DFT (PBEsol) predicts that Cu₂GeTe₃ (Imm2) (uniaxial [001] strain of +0.5%) has a calculated bandgap of 0.00 eV.

PET-OMat-S+D3(BJ) (machine-learned potential) predicts that C5H5NSe3 (P-1) has a bulk modulus K of 13 GPa.

DFT (r2SCAN) gives BaCdSn₂O₆ (R32) a volume per atom of 13.3 Å³ per atom.

DFT (r2SCAN) gives Ti₂CoAl₅ (P4/mmm) (under 3 GPa) a density of states within about 0.2 eV of the Fermi energy of 0.455 states/eV per atom, a spin polarisation of the electronic states near the Fermi level of -30.06 % and a maximum site-projected spin moment of 1.394 μB.

optPBE-vdW predicts that CaMgTl₂Al (I-4m2) has a density of states within about 0.2 eV of the Fermi energy of 0.303 states/eV per atom.

HSEsol predicts that BaAl₂Ga₂O₇ (P6₃/m) (under 4.5 GPa) has an electron band mass of 0.39 mₑ.

HSE06+D3 gives C₁₀H₄Cl₂N₄Se₄ (P2₁/c) (remark: doubtful) an electron band mass of 0.85 mₑ.

hybrid DFT (HSE06) predicts that HgZn₄S₃Se₂ (Imm2) ((100)-plane biaxial strain: -1.2%) has a longest Zn–neighbour distance in the first coordination sphere of 2.450 Å and an ε_zz (z normal to the (100) plane) of 0.972 %.

DFT (r2SCAN) predicts that MgSc₄Al₅ (P4/mmm) ((001)-plane biaxial strain: +3%) has a density of states within about 0.2 eV of the Fermi energy of 0.574 states/eV per atom, a ΔE vs. the undeformed cell of 5.977 meV per atom and a ⟨σ_∥⟩ (tension positive) of 0.879 GPa.

MACE-MPA-0 (machine-learned potential) gives RhSn4 (P3121) (+2% biaxial strain in the (11-20) plane, other dimensions held) a ΔE vs. the undeformed cell of 9.234 meV per atom and a ⟨σ_∥⟩ (tension positive) of 2.956 GPa.

DFT (PBE) predicts that SrMn2Al9 (P6/mmm) has a lattice parameter a of 8.146 Å and a c of 3.836 Å.

HSE06+D3 gives C₄H₁₂Si (Pnma) (under 2 GPa) a longest C–neighbour distance in the first coordination sphere of 1.090 Å and a relative change in volume ΔV/V_0 of -14.99 %.